Simulation summary

When Pb on Ga's site in ZnInGaO4 (R3m) (ordered model, charge +1, no free-carrier scattering, 1e20 defects/cm³, averaged over directions) is calculated with PBEsol (partly with r2SCAN force constants) + T-matrix and Boltzmann transport (remark: the same calculation in r2SCAN missed its lab check on dopants that give free carriers; the real, disordered material conducts heat much less well), the lattice thermal conductivity at 300 K (with only the defect's mass change) is 18.9 W/(m K).
We ran RPBE on the Ru atom occupying one Sc site at a Σ11 (113)/[11̄0] symmetric tilt grain boundary in Cu3Au-type Al₃Sc (one solute atom per 1.11 nm²) (remark: not checked against measurements) and found that its segregation energy from a substitutional site in bulk Al3Sc (negative if bound) (most stable site) is -1.00 eV.
When an O atom (neighbours Ga at 1.82 Å (which has 4 O), In at 2.13 Å (5 O), In at 2.15 Å (6 O); 3.06 Å from the defect) at interstitial H (charge -1; as H on metal; nearest metals In at 1.9 Å, In at 2.0 Å, Ga at 2.7 Å, In at 3.1 Å and Zn at 3.2 Å) in a-InGaZnO (In:Ga:Zn = 2:3:1) is calculated with HSE06 on r2SCAN geometries (remark: such values missed their lab check; a learned potential made the glass; usually not the lowest form at this charge; includes a lasting rearrangement of the glass), the quadrupole coupling C_Q of ¹⁷O is 5.07 MHz and the field-gradient asymmetry η is 0.41.
We ran rev-vdW-DF2 on As on the Si site at the coincidence interface between the (110) face of tetragonal MoSi₂ and two graphene layers (one solute atom per 0.71 nm², matched at 4:13 surface cells, rotated by 13.9°, graphene strained by 2.1% and 1.8%) (remark: not checked against measurements; an idealized interface, with no sites tried inside the graphene) and found that its segregation energy from a substitutional site in bulk MoSi2 (negative if bound) (most stable site) is -0.86 eV.
We ran ωB97M-V//r2SCAN+rVV10 on the etch reaction NiF2(s) + 2 Hhfac(g) → Ni(hfac)2(g) + 2 HF(g) of bulk NiF2 (P42/mnm) (remark: only r2SCAN+rVV10 has a lab check's verdict; a structure isn't fully relaxed; another spin state is close in energy) and found that its overall reaction energy per atom removed is 1.77 eV.
We ran HISS on an S vacancy with added Cl near the interface of amorphous HfO2 on monolayer WS2 (1.5 Å into the monolayer WS2 from interface 1) (remark: one site in one model; includes a wider rearrangement of the stack; its depth differs with its charge; the same calculation in HSE06 missed its lab check) and found that its transition level above valence band of monolayer WS2 (+1/-1) is 1.55 eV and its transition level above valence band of monolayer WS2 (-1/-2) is 1.45 eV.
When the reaction Ga* + 3 F* + HCOOH(g) → Ga vacancy + GaF2(HCOO)(g) + HF(g) at a top Ga atom (originally bonded to 6 F) on hexacoordinate site on the (011̄2) face of GaF₃ (2.01 nm² cell) is calculated with rev-vdW-DF2//r2SCAN+rVV10 (remark: r2SCAN+rVV10 missed its lab check on which materials etch), the overall reaction energy per atom removed is 3.24 eV.
We ran PBEsol on HSE06 geometries on Nb(Ga) in monoclinic Ga₂O₃ (charge +1, spin 1/2, on the Ga site with 6 O at a mean 2.00 Å, about Cs symmetry, nucleus: Ga with 4 O at 1.82 to 1.85 Å, 3.35 Å from the atom with the most spin, mean of 2 alike) (remark: the isotropic part lacks core polarization) and found that its isotropic ⁶⁹Ga hyperfine coupling a is 57.6 MHz and its axial ⁶⁹Ga hyperfine coupling b (A∥ = a + 2b) is 2.32 MHz.
We ran HSE06 on Tc(Sn) in rutile SnO₂ (P4₂/mnm, No. 136) (charge 0, spin 3/2, about D2h symmetry, nucleus: O with 3 Sn at 2.06 to 2.07 Å, 3.81 Å from the atom with the most spin, mean of 4 alike) and found that its principal ¹⁷O hyperfine value (smallest in size) is -1.49 MHz, its principal ¹⁷O hyperfine value (middle in size) is -1.74 MHz, its principal ¹⁷O hyperfine value (largest in size) is -2.48 MHz and its core-polarization part of the isotropic ¹⁷O hyperfine coupling is 0.21 MHz.
We ran HISS on C_O near the a-HfO₂/a-InGaZnO₄ interface (0.9 Å into the amorphous InGaZnO4 from interface 1) (remark: one site in one model; includes a wider rearrangement of the stack; its depth differs with its charge; the same calculation in HSE06 missed its lab check) and found that its transition level above valence band of amorphous InGaZnO4 (+6/+4) is 2.24 eV.
When Sn(Hf)–Liᵢ in monoclinic HfO₂ (P2₁/c, No. 14) (in its lowest form at each charge) is calculated with HSE06 (remark: not checked against measurements), the lowest principal value of the elastic dipole (positive if it expands the crystal) (charge +1, Fermi level at the valence band top) is -2.6 eV, the middle principal value of the elastic dipole (positive if it expands the crystal) (charge +1, Fermi level at the valence band top) is 6.9 eV and the highest principal value of the elastic dipole (positive if it expands the crystal) (charge +1, Fermi level at the valence band top) is 8.1 eV.
We ran optB88-vdW//rev-vdW-DF2 on the step BF* + H* → HF* + B* on the (100) facet of Rh (remark: not checked against measurements) and found that its reaction energy (each species adsorbed separately) is 1.45 eV.
When Ge(Zr)–N(O) in monoclinic ZrO₂ (charge +3, on the O site with 3 Zr at 2.05 to 2.16 Å, atom: N with 2 O at 1.40 to 1.45 Å, 1 Ge at 1.89 Å and 1 Zr at 2.50 Å, part of the defect) is calculated with PBEsol ΔSCF on r2SCAN geometries (remark: such values missed their lab check), the core-level N 1s binding-energy shift (relative to N on O's site at charge -1) is 6.58 eV.
When an In atom (neighbours O at 2.12, 2.15, 2.16, 2.18 and 2.23 Å; nearest metal Zn at 3.01 Å; 4.53 Å from the defect) at an O vacancy holding one H (charge 0; as H on metal; the missing O was bonded to 1 In and 2 Zn; nearest metals Zn at 1.6 Å, In at 2.1 Å, Zn at 2.3 Å, In at 2.9 Å and Zn at 3.4 Å) in In-Zn-O in the amorphous phase (In:Zn at. ratio 1:1) is calculated with r2SCAN (remark: not checked against measurements; a learned potential made the glass; this method's Ga and In couplings were 30 to 70% too small in two measured radicals; the isotropic part lacks core polarization; this form is never the stable one in HSE06), the isotropic ¹¹⁵In hyperfine coupling is 87.6 MHz, the principal ¹¹⁵In hyperfine value (smallest in size) is 82.3 MHz, the principal ¹¹⁵In hyperfine value (middle in size) is 82.7 MHz and the principal ¹¹⁵In hyperfine value (largest in size) is 97.8 MHz.
We ran r2SCAN+rVV10 on CHF₃ on an unpassivated Si₀.₅Ge₀.₅(100) film surface, buckled dimers, primitive (2×2) reconstruction (coverage 0.82 per nm², intact) (remark: one random arrangement of the alloy) and found that its shortest nonbonded distance from adsorbate F to surface Si is 3.09 Å, its largest change in C-F bond length on adsorption is 0.010 Å and its largest change in C-H bond length on adsorption is -0.001 Å.
We ran r2SCAN on vacancy-assisted rhodium migration in Nb₂N (P3̄1m, No. 162) (on Nb's site, paired with a vacancy of Nb) and found that its Bader charge of Rh (at the transition state) is -0.46 e, its magnetic moment of Rh (at the transition state) is 0 μB, its relaxation volume (at the transition state) is -3.9 Å³ and its shortest Rh-N distance (at the transition state) is 2.04 Å.
We ran HSE06 on S(C)–Cᵢ in 4H-SiC (on the hexagonal site of C, net spin 1 μB at charge +1 and 0 μB at charge 0, in a metastable form at charge 0) (remark: from an extrapolated curve; such barriers missed their lab check, and real ones can be far lower) and found that its classical capture barrier from the configuration-coordinate curves (hole capture at charge 0) is 0.98 eV.
When the reaction InCl3(g) → InCl2* + Cl* (dissociative adsorption; the two halves go to neighbouring atoms of two dimers in one row) at whichever two nearby dimer atoms give the lowest path (bare Ge and bare Ge) on clean Ge(001)-2×1 (2.56 nm² cell) is calculated with transition-state theory on r2SCAN+rVV10 (remark: this method missed its lab check on barriers; a lower path may exist; a state with two lone dangling bonds may have a lower, spin-polarized form; the saddle may be that of another motion), the log10 of the rate constant of crossing the barrier in s⁻¹ (from the adsorbed state, 300 °C) is 8.6, the log10 of the rate constant of crossing the barrier in s⁻¹ (from the adsorbed state, 400 °C) is 9.3 and the log10 of the rate constant of crossing the barrier in s⁻¹ (from the adsorbed state, 500 °C) is 9.7.
When adsorbed SiH₃CH₃ → adsorbed SiH₂CH₃ + adsorbed H on Ni/Si-terminated NiSi(111) bearing 1.9 acac ligands per nm² (1.54 nm² cell, acac: acetylacetonate) is calculated with rev-vdW-DF2 (remark: not checked against measurements), the reaction energy (each species adsorbed separately) is -0.98 eV.
When an interstitial W atom in a-SiC:H with 42% H (charge +2, mean over cells' lowest sites) is calculated with r2SCAN (remark: this method missed its lab check; the glass is a bond-switching model), the distance from W to its nearest atom is 1.75 Å.
We ran transition-state theory on rev-vdW-DF2//r2SCAN+rVV10 on the reaction (O)2Ti(NMe2)2* + H2O → (O)2Ti(NMe2)(OH)* + HNMe2 (co-reactant's ligand exchange; following O-H* + Ti(NMe2)4 → O-Ti(NMe2)3* + HNMe2 and then O-H* + O-Ti(NMe2)3* → (O)2Ti(NMe2)2* + HNMe2; the grafted Ti is bonded to two O of the surface) on hydroxylated anatase TiO₂(001) surface with a terminal OH density of 4.7 nm⁻² (1.28 nm² cell) (remark: r2SCAN+rVV10 missed its lab check on barriers; other bonds change too; the starting fragment isn't quite the equation's) and found that its log10 of the rate constant of crossing the barrier in s⁻¹ (from the adsorbed state, 100 °C) is 2.5, its log10 of the rate constant of crossing the barrier in s⁻¹ (from the adsorbed state, 200 °C) is 4.6, its log10 of the rate constant of crossing the barrier in s⁻¹ (from the adsorbed state, 300 °C) is 5.9 and its log10 of the rate constant of crossing the barrier in s⁻¹ (from the adsorbed state, 400 °C) is 6.8.
When the gas-phase abstraction W((CH3)3CN)2(N(CH3)2)2 + CH3 → W((CH3)3CN)2(CH3NCH2)(N(CH3)2) + CH4 is calculated with ωB97X-D3(BJ), the Hirshfeld charge on the W in the first product is 0.65 e, the C-H distance (new bond in the second product) is 1.10 Å, the C-H Mayer bond order (new bond in the second product) is 1.00 and the Hirshfeld charge on the C in the second product is -0.17 e.
When gallium interstitial in amorphous Ni₆₀Nb₄₀ (relaxed from the largest voids, mean over sites) is calculated with PBEsol on r2SCAN geometries (remark: not checked against measurements; a learned potential made the glass), the solution energy (against bulk Ga) is -0.08 eV and the solution energy at the easiest hop's saddle (against bulk Ga) is 1.11 eV.
When Fe on Al's site in luzonite Ga3AlAs4 (P-43m) (an ordered alloy) is calculated with DD-RSH-CAM (remark: this method missed its lab check), the highest stable charge is 0.00 e and the lowest stable charge is -1 e.